We ran r2SCAN on interstitial N at the Frank partial of interstitial type in Si (Fd-3m) (Burgers vector 1/3⟨111⟩, line along ⟨110⟩, fault plane (111), core structure: 5/7 ring, with every atom fourfold, one defect per 15.4 Å of line) and found that its distance between N and its closest neighboring atom at the core, charge 0 is 1.75 angstrom, its Löwdin charge on N at the dislocation core in charge state 0 is -0.93 e, its Hirshfeld magnetic moment of N at the dislocation core in charge state 0 is 0.01 μB, its lowest-energy site to core center distance (q = 0) is 1.6 angstrom and its excess Voronoi volume of its most stable site in the clean dislocation core, for charge state 0 is 4.0 %.